- TaV5W6, (001) film, about 13 Å thick ({110} on the underlying cubic axes): HISS density of states within about 0.2 eV of the Fermi level 0.672 states/eV per atom
- Pt₂Cu (001) (space group Pnma, No. 62), thickness t = 12.2 Å: DFT-r2SCAN density of states within about 0.2 eV of the Fermi level 0.905 states/eV per atom
- Mn₃Pt₂Ni₅ (110) (space group Pmmm, No. 47), thickness t = 8.4 Å: DFT (LDA) density of states within about 0.2 eV of the Fermi level 1.303 states/eV per atom, spin polarisation near the Fermi level -7.21 %, largest spin moment on one atom 3.881 μB
- Ca3Pt4Ga2 (space group C2/m), (110) surface, 7.8 Å film: DFT-r2SCAN (remark: doubtful) density of states within about 0.2 eV of the Fermi level 0.413 states/eV per atom
- Sc₆Au₅Ag (010) (space group Cmmm, No. 65), thickness t = 7.2 Å: DFT-r2SCAN density of states within about 0.2 eV of the Fermi level 0.964 states/eV per atom
- CoPt3Ni3 (space group R3m): DFT-r2SCAN density of states within about 0.2 eV of the Fermi level 0.900 states/eV per atom, spin polarisation near the Fermi level -61.64 %, largest spin moment on one atom 2.056 μB
- Zr2N (space group I41/amd), (001) surface, 11.9 Å film: DFT-PBEsol density of states within about 0.2 eV of the Fermi level 0.538 states/eV per atom
- LaRuFeP₂ (100) (space group I4̄m2, No. 119), thickness t = 9.8 Å: DFT (LDA) density of states within about 0.2 eV of the Fermi level 0.732 states/eV per atom
- FePt₃ (100) (space group I4/mmm, No. 139), thickness t = 3.9 Å: N12 density of states within about 0.2 eV of the Fermi level 1.328 states/eV per atom, spin polarisation near the Fermi level -46.92 %, largest spin moment on one atom 3.111 μB
- NiAl₄ (110) (space group I4/mmm, No. 139), thickness t = 7.8 Å: DFT (LDA) (remark: doubtful) density of states within about 0.2 eV of the Fermi level 0.549 states/eV per atom
- Ti2RuNi2Al5 (space group P4/mmm), (110) surface, 8.2 Å film: SOGGA density of states within about 0.2 eV of the Fermi level 0.648 states/eV per atom
- MgAuZn₂ (100) (space group I4̄m2, No. 119), thickness t = 6.1 Å: DFT-PBEsol (remark: doubtful) density of states within about 0.2 eV of the Fermi level 0.420 states/eV per atom